First-principles data

## Mg2SnSiN4 (space group I-4), (100) surface, 4.7 Å film
PBEsol results
ionization potential: 4.44 eV

## o-hafnium oxide(100) slab (space group Pca21, No. 29), 5.2 Å film
HSE06@PBE results
ionization potential: 8.66 eV